## trigonal HfSiC2 (P3m1), (11-20) surface plane, 6.6 Å film
PBEsol results
E_vac − E_VBM: 3.9 eV

## MgZnNF (P-6m2), (11-20) surface, 5.3 Å film
HSEsol results
E_vac − E_VBM: 5.3 eV

## KMgAs (P63mc), (11-20) surface, 4.5 Å film
HSE06@PBE results
E_vac − E_VBM: 3.4 eV

## cubic AlN (F-43m), (110) surface plane, 4.6 Å film
r²SCAN results
E_vac − E_VBM: 5.3 eV
measured: AlN (P63mc): ionisation energy 9.5 eV (air-exposed epitaxial film, unchanged after sputter and anneal, synchrotron ARUPS)

## hexagonal Al2CO (P-6m2), (11-20) surface plane, 10.4 Å film
r²SCAN results
E_vac − E_VBM: 5.4 eV

## galena (PbS) (Fm-3m), (001) surface, 11.8 Å film
PBEsol results
E_vac − E_VBM: 4.4 eV
measured: PbS (Fm-3m): ionisation energy 5 eV (photoemission threshold)

## hexagonal Li3P (P63/mmc), (10-10) surface, 3.6 Å film
HSE06 results
E_vac − E_VBM: 3.5 eV

## rhombohedral AlGaO3 (R3c), (11-20) surface plane, 7.3 Å film
PBE results
E_vac − E_VBM: 7.0 eV